Calculated properties

With DFT (PBEsol), we obtain for BiPFe2O6 [R3m] (opposite spins on successive (10-11) layers) a calculated bandgap of 0.31 eV.

With DFT (PBE), we obtain for SnVS4 [P-3m1] a DOS near EF (about ±0.4 eV) of 0.395 states/eV per atom, a near-EF spin polarization of -22.36 % and a largest on-site spin moment of 0.719 μ_B.

With DFT (r2SCAN), we obtain for Hf3SnO8 [P-4m2] (remark: doubtful: it includes the strain energy of another functional's geometry) an E_f of -3.23 eV per atom.

Calculations on CrBr3 [R-3] (-1.5% biaxial strain in the (0001) plane) with rev-vdW-DF2 yield a unit cell dimension a of 6.227 Å, a cell parameter along the c axis of 18.35 Å, a ρ_calc of 4.716 g/cm3, an average nearest-neighbor distance ⟨dNN⟩ of 2.493 Å, a min. Cr–1NN distance of 2.493 Å and a longest Cr bond length in the first coordination shell of 2.495 Å. Measurements on unstrained CrBr3 (BiI3 type, R-3) find a = 6.308 Å. Measurements on unstrained CrBr3 (hexagonal, R-3) find a density of 4.68 g/cm³ (298 K).